DFT results

bare Cu(111), reaction [C4H9S]* + Hf(OiPr)4 → OiPr* + [C4H9S]Hf(OiPr)3 (Hf(OiPr)4 = tetraisopropoxohafnium) at a full inhibitor layer of butanethiol (bound by BuSH → C4H9S* + ½ H2; 6.1 per nm²), less one molecule per cell,, 1.48 nm² cell, gas at 10 Pa by transition-state theory on optB88-vdW//r2SCAN+rVV10 (remark: not checked against measurements; a higher saddle may lie on the way; a surface atom is drawn up, over an unknown barrier; an inhibitor lifts off the surface, over an unknown barrier; from a constrained structure, not a true saddle; the true top may be higher; with estimated vibrations) -> base-10 logarithm of the unimolecular rate constant from the adsorbed state in s⁻¹ at 250 °C -11.0
TiN(111), with a full layer of O in the places of the next N, and H on one O in three, carrying the product of Ru(chd)(CO)3 → Ru(chd)(CO)2* + CO, reaction Ru(chd)(CO)2* + H2 → RuH(chd)(CO)2* + H* (with that H on an atom that held the fragment), 0.93 nm² supercell, gas pressure 10 Pa by transition-state theory on optB88-vdW//r2SCAN+rVV10 (remark: not checked against measurements; with estimated vibrations) -> base-10 logarithm of the unimolecular rate constant from the adsorbed state in s⁻¹ at 250 °C 4.6
a-SiO2 slab with 4.1 surface OH per nm², reaction Si(OH)(OtBu)3 → C12H27O4Si* + H* (by O-H scission, and then H2O leaves to the gas; Si(OH)(OtBu)3 = tris(tert-butoxy)(hydroxy)silane) at a full inhibitor layer of (dimethylamino)trimethylsilane (bound by SiMe3(NMe2) + H* → SiC3H9* + C2H7N; 2.8 per nm²), 1.45 nm² supercell, gas pressure 10 Pa by transition-state theory on ωB97M-V//r2SCAN+rVV10 (remark: not checked against measurements; a higher saddle may lie on the way; an unconfirmed saddle; one patch of a glass that a learned potential made; the slab has a lower form; with estimated vibrations) -> base-10 logarithm of the unimolecular rate constant from the adsorbed state in s⁻¹ at 250 °C -11.2
a-TiO2:OH (4.1 per nm²) with O-Mo(CO)3(cht·H)* from the O-H* + Mo(cht)(CO)3 step, reaction Mo(CO)3(cht·H)* + H2 → MoH(CO)3* + cht·H2, 1.46 nm² supercell, gas pressure 10 Pa by transition-state theory on rev-vdW-DF2//r2SCAN+rVV10 (remark: not checked against measurements; one patch of a glass that a learned potential made; with estimated vibrations) -> base-10 logarithm of the unimolecular rate constant from the adsorbed state in s⁻¹ at 250 °C 1.4
a-HfO2 slab with 6.7 surface OH per nm², reaction O-H* + Hf(NMe2)4 → O-Hf(NMe2)3* + HNMe2 (Hf(NMe2)4 = tetrakis(dimethylamido)hafnium) at a full inhibitor layer of benzotriazole (bound by benzotriazole + OH* → C6H4N3* + H2O; 4.2 per nm²), less one molecule per cell,, 1.19 nm² supercell, gas pressure 10 Pa by transition-state theory on ωB97M-V//r2SCAN+rVV10 (remark: not checked against measurements; a lower path may exist; a surface atom is drawn up, over an unknown barrier; an unconfirmed saddle; one patch of a glass that a learned potential made; with estimated vibrations) -> base-10 logarithm of the unimolecular rate constant from the adsorbed state in s⁻¹ at 250 °C -12.8
β-Si3N4(0001) with 6.0 OH and 6.0 NH per nm², carrying the product of O-H* + Ru(EtCp)(dmpd) → O-Ru(EtCp)* + Hdmpd, reaction Ru(EtCp)* + H2 → RuH* + EtCpH, 1.50 nm² cell, gas at 10 Pa by transition-state theory on rev-vdW-DF2//r2SCAN+rVV10 (remark: not checked against measurements; a lower path may exist; includes a rearrangement of the surface; the reference surface relaxed to a lower form; the slab has a lower form; with estimated vibrations) -> base-10 logarithm of the unimolecular rate constant from the adsorbed state in s⁻¹ at 250 °C -1.4
clean cobalt (0001) surface, reaction Co(CO)3(NO) → Co(CO)2(NO)* + CO*, 0.84 nm² supercell, gas pressure 10 Pa by transition-state theory on optB88-vdW//r2SCAN+rVV10 (remark: r2SCAN+rVV10 missed its lab check on sticking probabilities) -> base-10 logarithm of the unimolecular rate constant from the adsorbed state in s⁻¹ at 250 °C 12.1
amorphous MoO3 with 4.1 OH per nm² (a model of molybdenum's native oxide), reaction [C6H5N]H* + Ru(EtCp)2 → [C6H5N]Ru(EtCp)* + EtCpH (Ru(EtCp)2 = bis(ethylcyclopentadienyl)ruthenium) at a full inhibitor layer of aniline (bound by aniline + OH* → C6H6N* + H2O; 2.7 per nm²), less one molecule per cell,, 1.46 nm² cell, gas at 10 Pa by transition-state theory on rev-vdW-DF2//r2SCAN+rVV10 (remark: not checked against measurements; one patch of a glass that a learned potential made; with estimated vibrations) -> base-10 logarithm of the unimolecular rate constant from the adsorbed state in s⁻¹ at 250 °C -7.9
a-Al2O3 slab with 7.2 surface OH per nm², reaction Mo(CO)6 → Mo(CO)5* + CO at a full inhibitor layer of octylphosphonic acid (bound by OctPO3H2 → OctPO3H2*; 4.5 per nm²), 1.11 nm² supercell, gas pressure 10 Pa by transition-state theory on HSE06-D3(BJ)//r2SCAN+rVV10 (remark: not checked against measurements; a structure isn't fully relaxed; from a constrained structure, not a true saddle; one patch of a glass that a learned potential made; the reference layer relaxed to a lower form; the slab has a lower form; with estimated vibrations) -> base-10 logarithm of the unimolecular rate constant from the adsorbed state in s⁻¹ at 250 °C -56.8
native oxide of Co metal (wurtzite CoO(0001) model, 5.7 bridging OH groups per nm²), reaction O-H* + Hf(NMe2)4 → O-Hf(NMe2)3* + HNMe2 (Hf(NMe2)4 = tetrakis(dimethylamido)hafnium) at a full inhibitor layer of bis(dimethylamino)dimethylsilane (bound by SiMe2(NMe2)2 + H* → SiC4H12N* + C2H7N; 2.8 per nm²), 1.40 nm² supercell, gas pressure 10 Pa by transition-state theory on r2SCAN+rVV10 (remark: not checked against measurements; from a constrained structure, not a true saddle; with estimated vibrations) -> base-10 logarithm of the unimolecular rate constant from the adsorbed state in s⁻¹ at 250 °C -42.9
clean tungsten (110) surface, reaction [C4H9S]* + Si2Cl6 → Cl* + [C4H9S]Si(SiCl3)Cl2 at a full inhibitor layer of butanethiol (bound by BuSH → C4H9S* + ½ H2; 6.1 per nm²), 1.48 nm² supercell, gas pressure 10 Pa by transition-state theory on rev-vdW-DF2//r2SCAN+rVV10 (remark: not checked against measurements; an inhibitor lifts off the surface, over an unknown barrier; from a constrained structure, not a true saddle; with estimated vibrations) -> base-10 logarithm of the unimolecular rate constant from the adsorbed state in s⁻¹ at 400 °C -14.4
H/Si0.5Ge0.5(100)-(2×1) (two H per dimer, one on each atom), reaction Si-H* + MoCl5 → Si-Cl* + MoHCl4, 1.22 nm² supercell, gas pressure 10 Pa by transition-state theory on rev-vdW-DF2//r2SCAN+rVV10 (remark: this method missed its lab check on sticking probabilities; one random arrangement of the alloy; the saddle may be that of another motion; with estimated vibrations) -> base-10 logarithm of the unimolecular rate constant from the adsorbed state in s⁻¹ at 250 °C 6.6